Simulation summary

PBEsol ΔSCF on r²SCAN+rVV10 geometries run on p(2×1)-O/Mo(110) (0.5 ML, threefold hollow), surface Mo atom (bonded to 2 O and 10 Mo, and to O of the adsorbate; 1.1 Å below the adsorbate-free surface's top heavy atom) beside reacted W(CO)6 (split into C5O5W (on Mo and O) and CO (on Mo)), adsorbate coverage of 0.89 per nm² (remark: its lab check passed, but had no case like this; other products may be lower) finished: molybdenum 3d5/2 electron binding energy below the Fermi level after calibration against a single experimental peak = 228.24 eV, ΔEB(Mo 3d5/2) relative to the substrate line = 0.34 eV